Calculated properties

compound, space group, system, theory, remark, "log10 P (permeability in atoms/m/s, T = 100 °C)", "log10 P (permeability in atoms/m/s, T = 400 °C)", "log10 P (permeability in atoms/m/s, T = 800 °C)"
orthorhombic iridium monosilicide, "Pnma, no. 62", "Cl_i diffusion, in the fastest direction, along [010], under 1 bar of Cl2, as if the solution stayed dilute and no compound formed", r2SCAN+rVV10 + harmonic transition-state theory on rescaled r2SCAN geometries and vibrations, "not checked against measurements; the small cell strains the interstitial, raising its energy; the small cell strains the saddle, raising its energy", -61.4, -26.4, -10.1
hexagonal hafnium diboride, "P6/mmm, no. 191", "F_i diffusion, in the fastest direction, within the (001) plane, under 1 bar of F2, as if the solution stayed dilute and no compound formed", PBEsol + harmonic transition-state theory on rescaled r2SCAN geometries and vibrations, not checked against measurements, -45.6, -17.2, -4.0
cubic purple plague, "Fm-3m, no. 225", "Ar_i diffusion, on the way Ar takes a site of Al and pushes that atom out, under 1 bar of Ar, as if the solution stayed dilute and no compound formed", RPBE + harmonic transition-state theory on rescaled r2SCAN geometries and vibrations, "not checked against measurements; one saddle of the network is mostly a move of host atoms, with an assumed prefactor", -72.6, -32.8, -14.3
TiAl3, I4/mmm, "Ar migration by the interstitial mechanism, at rest Ar takes a site of Al and pushes that atom out, in the fastest direction, within the (001) plane, under 1 bar of Ar, as if the solution stayed dilute and no compound formed", RPBE + harmonic transition-state theory on rescaled r2SCAN geometries and vibrations, "not checked against measurements; the lowest interstitial has a host atom off its site, which may take a high barrier to reach; in the undisturbed crystal it would dissolve less, bind to vacancies much more strongly and perhaps move faster; one saddle of the network is mostly a move of host atoms, with an assumed prefactor; reaching this path from the most stable site may cost more", -114.9, -56.7, -29.6